According to rigid-ion Morse (force field), Ba2SrTi3O9 in No. 65 (ε = -3.6% along [010], all other strain components zero) has a total energy per atom referenced to zero strain of 17.19 meV atom⁻¹ and a uniaxial tensile stress (negative in compression) of -12.70 GPa.

At the PBE+D3(BJ) level, NaSbTe2 in No. 166 (ε = +3.6% along [0001], all other strain components zero) shows a total energy per atom referenced to zero strain of 5.337 meV atom⁻¹ and a uniaxial tensile stress (negative in compression) of 1.463 GPa.

According to DFT-PBE, Sc2AlN3 in No. 139 (+2% strain applied along the [110] axis) has a total energy per atom referenced to zero strain of 3.700 meV atom⁻¹ and a uniaxial tensile stress (negative in compression) of 5.562 GPa.

According to MACE-MPA-0 (machine-learned potential), Sc4Fe2InAl in Pmmm (+1.2% biaxial strain in the (010) plane) has a total energy per atom referenced to zero strain of 2.500 meV atom⁻¹ and an average in-plane stress (tensile positive) of 1.786 GPa.

According to DFT-PBEsol, HfGeSi4N8 in No. 6 (ε = +2.25% along [010], all other strain components zero) has a total energy per atom referenced to zero strain of 7.468 meV atom⁻¹ and a uniaxial tensile stress (negative in compression) of 9.049 GPa.

According to PET-OMAD-S (machine-learned potential), ordered NiGe0.5Si0.5 in No. 31 (ε = +2% along [100], all other strain components zero) has a total energy per atom referenced to zero strain of 2.954 meV atom⁻¹ and a uniaxial tensile stress (negative in compression) of 3.753 GPa.

According to PBEsol+D3(BJ), InGaPSb in No. 25 (+2.4% isotropic strain within the (100) plane) has a total energy per atom referenced to zero strain of 11.75 meV atom⁻¹ and an average in-plane stress (tensile positive) of 2.984 GPa.

According to DFT-PBEsol, ordered InP0.5As0.5 in No. 115 (+4.5% strain applied along the [001] axis) has a total energy per atom referenced to zero strain of 8.838 meV atom⁻¹ and a uniaxial tensile stress (negative in compression) of 2.497 GPa.